DFT results

KEuCr2O8 [C2/m] by r²SCAN shifted to the HSE06 gap => refractive index at 589 nm (at 16° from a) 1.87, refractive index at 589 nm (along b) 1.89, refractive index at 589 nm (at 14° from c) 1.90
Hg2GeSe4 [I-4] by r²SCAN+rVV10 shifted to the HSE06 gap => refractive index at 589 nm (across c) 3.43, refractive index at 589 nm (along c) 3.32
C10H14N4O2 [Cc, no. 9] by r²SCAN+rVV10 shifted to the HSE06 gap => refractive index at 589 nm (at 36° from c) 1.72, refractive index at 589 nm (along b) 1.74, refractive index at 589 nm (at 50° from a) 1.78
Ca4PdO6 [R-3c, no. 167] by r²SCAN shifted to the HSE06 gap => refractive index at 589 nm (across c) 2.19, refractive index at 589 nm (along c) 2.23
Li4Fe2WTeO12 [P1] by r²SCAN+U shifted to the HSE06 gap => refractive index at 589 nm (at 31° from a) 2.49, refractive index at 589 nm (at 17° from c) 3.73, refractive index at 589 nm (at 32° from b) 3.96
LiLa5Si4ON10 [P1, no. 1] by r²SCAN shifted to the HSE06 gap => refractive index at 589 nm (at 50° from b) 2.39, refractive index at 589 nm (at 39° from c) 2.43, refractive index at 589 nm (at 28° from a) 2.50
FrLiF2 [C2/c] by r²SCAN shifted to the HSE06 gap => refractive index at 589 nm (at 5° from c) 1.54, refractive index at 589 nm (nearly perpendicular to the bc plane) 1.55, refractive index at 589 nm (along b) 1.56
LaAgSeS [R-3m, no. 166] by r²SCAN+rVV10 shifted to the HSE06 gap => refractive index at 589 nm (across c) 2.91, refractive index at 589 nm (along c) 2.85
Fr3NaCl4 [Amm2, no. 38] by r²SCAN+rVV10 shifted to the HSE06 gap => refractive index at 589 nm (along a) 1.65, refractive index at 589 nm (along b) 1.65, refractive index at 589 nm (along c) 1.66
Rb6AmO6 [R-3, no. 148] by r²SCAN shifted to the HSE06 gap => refractive index at 589 nm (across c) 1.97, refractive index at 589 nm (along c) 1.90
Ba4FePu3O12 [P-1, no. 2] by r²SCAN+U shifted to the HSE06 gap => refractive index at 589 nm (at 53° from b) 2.19, refractive index at 589 nm (at 54° from a) 2.36, refractive index at 589 nm (at 53° from c) 2.38
Sr3(BO3)2 [R-3c] by r²SCAN shifted to the HSE06 gap => refractive index at 589 nm (across c) 1.74, refractive index at 589 nm (along c) 1.65
RbMg2Cd2Sb3 [P-4m2] by r²SCAN+rVV10 shifted to the HSE06 gap => refractive index at 589 nm (across c) 4.14, refractive index at 589 nm (along c) 4.54
Ni3(SeO3)3·H2O [P-1, no. 2] by r²SCAN+U shifted to the HSE06 gap => refractive index at 589 nm (at 31° from c) 1.86, refractive index at 589 nm (at 60° from b) 1.89, refractive index at 589 nm (at 29° from a) 1.93
C7H8BrCuNO [P-1, no. 2] by r²SCAN+rVV10 shifted to the HSE06 gap => refractive index at 589 nm (at 6° from a) 1.67, refractive index at 589 nm (at 19° from b) 1.90, refractive index at 589 nm (at 19° from c) 1.98
CuCr(NH3)4O4 [C2/c, no. 15] by r²SCAN+rVV10 shifted to the HSE06 gap => refractive index at 589 nm (at 54° from c) 1.83, refractive index at 589 nm (along b) 1.87, refractive index at 589 nm (at 35° from a) 1.90
Hg3NpSe2Cl6 [C2/m, no. 12] by r²SCAN+rVV10 shifted to the HSE06 gap => refractive index at 589 nm (nearly perpendicular to the ab plane) 2.06, refractive index at 589 nm (along b) 2.25, refractive index at 589 nm (at 3° from a) 2.42
Ba3Sr2Sb3 [P63/mcm] by r²SCAN+rVV10 shifted to the HSE06 gap => refractive index at 589 nm (across c) 4.04, refractive index at 589 nm (along c) 3.65
K6Te2Se [Immm, no. 71] by r²SCAN+rVV10 shifted to the HSE06 gap => refractive index at 589 nm (along a) 1.96, refractive index at 589 nm (along b) 1.97, refractive index at 589 nm (along c) 1.97
TiP2Se6 [R3, no. 146] by r²SCAN+rVV10 shifted to the HSE06 gap => refractive index at 589 nm (across c) 4.22, refractive index at 589 nm (along c) 3.53
KBiHgS3 [P21/m] by r²SCAN+rVV10 shifted to the HSE06 gap => refractive index at 589 nm (at 26° from c) 2.64, refractive index at 589 nm (at 36° from a) 2.78, refractive index at 589 nm (along b) 3.06
Ba4SbAsO [Cmcm] by r²SCAN+rVV10 shifted to the HSE06 gap => refractive index at 589 nm (along a) 3.20, refractive index at 589 nm (along b) 3.50, refractive index at 589 nm (along c) 3.20
K2CaPaSe4 [P2/m] by r²SCAN+rVV10 shifted to the HSE06 gap => refractive index at 589 nm (at 35° from c) 2.13, refractive index at 589 nm (along b) 2.25, refractive index at 589 nm (at 17° from a) 2.28
Na4Sc3PuS8 [R-3m, no. 166] by r²SCAN shifted to the HSE06 gap => refractive index at 589 nm (across c) 2.84, refractive index at 589 nm (along c) 2.30